First-principles data

[r2SCAN+rVV10] As2Se3 in C2/m, Cu on As's site, on the 4i site with 6 Se neighbours at a mean 2.68 Å: nearest-neighbour distance d_NN of Cu (neighbour: Se), charge -4 = 2.37 Å, off-centre displacement of the Cu atom at charge -4 = 0.72 Å